Simulation summary

low-cristobalite SiO2(101) (single-silanol coverage: 4.9 nm⁻²), band of the antisymmetric Si-H stretch of SiH3 bonded to O (one mode per cell) at the reacting site after the step Hf-O-H* + SiH3(NiPr2) → Hf-O-SiH3* + HNiPr2 (earlier: HfCl4 binds at O-H and loses Cl as HCl, then H2O replaces the grafted group's Cl with OH, releasing HCl (three times)), 1.6 nm² per periodic cell by r²SCAN+rVV10 (remark: such values missed their lab check in r2SCAN+rVV10; the product may have lower forms) -> harmonic frequency 2215 1/cm, Morse-estimated fundamental ν01 2138 1/cm, harmonic frequency with H replaced by D 1601 1/cm
decomposition of surface-bound AlHCl to surface-bound AlCl and hydrogen adatom on Rh(111) by rev-vdW-DF2 (remark: this method puts whole depositions too far uphill; a bond is so stretched that an adsorbate may be little more than its pieces) -> energy change of the surface reaction, each species adsorbed on its own -0.08 eV
gaseous AlH(vinyl), name: hydrido(vinyl)aluminium by r²SCAN-D4//ωB97X-D3(BJ) (remark: not checked against measurements) -> vertical ionization potential 7.53 eV, IE_ad 6.78 eV, vertical electron affinity 0.65 eV, adiabatic electron affinity 0.92 eV, anion VDE 1.22 eV
clean TiSi2(001) with the C54 structure, reaction Hf(NEtMe)4 → C12H31HfN4* + H* (by C-H scission, with further changes of bonds; Hf(NEtMe)4 = tetrakis(ethylmethylamido)hafnium), cell footprint 1.57 nm², gas pressure set to 10 Pa by transition-state theory on r²SCAN+rVV10 (remark: this method missed its lab check on sticking probabilities; includes a rearrangement of the surface; other bonds change too; the slab has a lower form) -> activation energy for reaction out of the adsorbed state from the Arrhenius equation at 250 °C 1.00 eV, log10 of the pre-exponential factor for the reaction from the adsorbed state in s⁻¹ at 250 °C 11.6, common logarithm of the forward reaction rate coefficient (per second, from the adsorbed state) at 250 °C 2.0